A C atom (in C9H21O3Ti; bonded to 3 H and C; one of 6 alike) of the adsorbed product of the step O-H* + Ti(OiPr)4 → O-Ti(OiPr)3* + iPrOH on hydroxyl-terminated α-Al2O3(0001) at a bridging OH coverage of 15.3 nm⁻² (0.73 nm⁻² coverage) was studied in PBEsol ΔSCF on r²SCAN+rVV10 geometries (remark: not checked against measurements; the product may have lower forms), where its core-level C 1s binding-energy shift (relative to C bonded to 3 H and C in gaseous Ti(OiPr)4) equals -1.24 eV.
Within HSE06 on r²SCAN geometries, an O atom (bonded to 3 Ga at 1.89 to 1.97 Å) in amorphous oxide with a metal composition of In:Ga:Zn = 1:4:1 (pristine, quenched model 2) (remark: such values missed their lab check; a learned potential made the glass) is found to have a quadrupole coupling C_Q of ¹⁷O of 3.55 MHz.
Within rev-vdW-DF2, (CH3)3CNH2* + O* → (CH3)3CNH* + OH* on Mo(110) (remark: not checked against measurements) is found to have a reaction energy (each species adsorbed separately) of 0.24 eV.
The reaction SiH2Cl* + H* → SiH2* + HCl(g) (elimination from an adsorbed fragment; the group's Cl leaves with the other site's H) at neighbouring atoms of two dimers in one row (Ge-SiH2Cl and Ge-H) on otherwise H-passivated Ge(001)-2×1 surface (lateral cell area of 2.56 nm²) was studied in HSE06-D3(BJ)//r²SCAN+rVV10 (remark: not checked against measurements; the path's product lies well above the lowest), where its reverse barrier (from the adsorbed products) equals 0.06 eV and its overall barrier (largest rise from any state to a later one, desorption included) equals 2.99 eV.
Sc_La in hexagonal La2O3 (P-3m1, trigonal) was studied in DFT-HSE06, where its lowest stable charge equals -2 e.
the gas-phase ion-pair formation e⁻ + SiH3(OAc) → SiH3⁺ + OAc⁻ + e⁻ was studied in B2GP-PLYP-D3(BJ)//ωB97X-D3(BJ) (remark: not checked against measurements), where its thermochemical threshold energy at 0 K equals 9.69 eV.
Within RPBE//r²SCAN+rVV10, the etch step (*Si)SiCl3 + Cl(g) → *Si• + SiCl4(g) (Cl• breaking the last Si-Si back bond; once the site has reacted with 2 HCl) on Si(111), with one H on each top Si atom (1.15 nm² cell) (remark: not checked against measurements; the path was followed in a higher electronic state) is found to have a desorption energy of the gaseous product of -0.25 eV.
Within RPBE//rev-vdW-DF2, the F-transfer step from adsorbed WF2 to the W(110) surface, WF2* → WF* + F* is found to have an activation barrier from the adsorbed reactant of 0.51 eV.
Within transition-state theory on HSE06-D3(BJ)//r²SCAN+rVV10, the reaction [C5H7O2]* + HfCp2Me2 → Me* + [C5H7O2]Hf(C5H5)2Me (HfCp2Me2 = bis(cyclopentadienyl)dimethylhafnium) at a full inhibitor layer of acetylacetone (enol) (bound by Hacac + NH2* → C5H7O2* + NH3; 3.4 per nm²) on amorphous Si3N4 with 4.3 NH2 and 4.3 NH per nm² (1.16 nm² cell, gas at 10 Pa) (remark: not checked against measurements; from a constrained structure, not a true saddle; its edge-sharing tetrahedra may be unusually reactive; one patch of a glass that a learned potential made; the slab has a lower form; with estimated vibrations) is found to have a Arrhenius activation energy of the reaction from the adsorbed state (250 °C) of 5.25 eV, a log10 of the rate constant of the reaction from the adsorbed state in s⁻¹ (250 °C) of -39.7 and a log10 of the reaction probability per collision (250 °C) of -51.2.
Within HSE06 on r²SCAN geometries, an O atom (bonded to 2 Ga and 1 Zn at 1.83 to 2.04 Å) in Ga-Zn-O in the amorphous phase (Ga:Zn at. ratio 5:1) (pristine, quenched model 2) (remark: such values missed their lab check; a learned potential made the glass; the sign means little, as η is near 1) is found to have a quadrupole coupling C_Q of ¹⁷O of -4.97 MHz.
the H + O system (two neutral atoms in free space) (lowest electronic state found, head-on collision, vs. center-of-mass energy) was studied in scalar-relativistic PBE0 (remark: not checked against measurements), where its distance of closest approach (at 1000 eV) equals 0.0765 Å.
Within DFT-r2SCAN, the P42/mnm phase of SnO2 in which silicon substitutes for 2.08% of the tin atoms (5.7×10²⁰ dopants per cm³) (neutral dopants on a regular lattice, r2SCAN cell of the dopant-free crystal, SOC off) (remark: not checked against measurements) is found to have a band velocity relative to the undoped band's (corrected for the array's band folding, conduction band, at the level that one electron per dopant would reach) of 1, a spectral weight kept by the unfolded band (conduction band, at the level that one electron per dopant would reach) of 99 %, a share of the band on Si (conduction band, at the level that one electron per dopant would reach) of 0.5 % and a share of the band on the replaced atom before doping (conduction band, at the level that one electron per dopant would reach) of 1.1 %.